DFT results

A neutral F interstitial in Mg3CdZn2O6 [C222] (24-atom cell, from the pure elements) was studied in HSE06 (remark: doubtful: it includes the strain energy of another functional's geometry), where its defect formation energy equals 0.58 eV.
Within LDA, V_Se× (next to 1 As) in a sheet of AsSe₂ (30-atom cell, Se-rich) (remark: doubtful: it includes the strain energy of another functional's geometry) is found to have a defect formation energy of 1.33 eV.
A neutral Au vacancy (4-fold site) in Ba2PdAu3Zn4 [P-4m2] (30-atom cell, from the pure elements) was studied in MACE-MPA-0 (machine-learned potential), where its defect formation energy equals 1.03 eV.
Within PBEsol, a neutral F vacancy in AlSeO4F [P-1] (28-atom cell, from the pure elements) (remark: doubtful: the cell, or its vacuum, may be too small for this result) is found to have a defect formation energy of 5.32 eV.
Within vdW-DF-cx, a neutral O interstitial in Ru6IrAg [P4/mmm] (32-atom cell, from the pure elements) (remark: doubtful: it includes the strain energy of another functional's geometry) is found to have a defect formation energy of -0.39 eV.
Within PET-MAD-S 1.6 (machine-learned potential), Cu_As× (site 2 of 3) in Sr₂Cu₆As₅ [I4/mmm, tetragonal] (26-atom cell, from the pure elements) is found to have a defect formation energy of 1.14 eV.
Within PBEsol, Nᵢ× in Ta₃Ti₂VC₆ [P1̄, triclinic] (24-atom cell, from the pure elements) is found to have a defect formation energy of 4.07 eV.
Mnᵢ× in NaMnBi [P4/nmm, tetragonal] (24-atom cell, from the pure elements) was studied in PBEsol, where its defect formation energy equals 1.98 eV.
Within r²SCAN+rVV10, V_O× (site 3 of 4) in ordered Sn₀.₂₅Si₀.₇₅O₂ [C2, monoclinic] (24-atom cell, from the pure elements) (remark: doubtful: it includes the strain energy of another functional's geometry) is found to have a defect formation energy of 3.92 eV.
Sb_Mg× in MgCu₂SbS₄ [I4̄2m, tetragonal] (32-atom cell, from the pure elements) was studied in HSE06 (remark: doubtful: it includes the strain energy of another functional's geometry), where its defect formation energy equals 3.91 eV.
V_Cs× (6-fold site) in Cs₂AgCuO₄ [Amm2, orthorhombic] (32-atom cell, from the pure elements) was studied in HSE06 (remark: doubtful: it includes the strain energy of another functional's geometry), where its defect formation energy equals 4.66 eV.
Within r2SCAN, Rhᵢ× in La₄Rh₃ [I4̄3d, cubic] (28-atom cell, Rh-rich) is found to have a defect formation energy of 0.10 eV.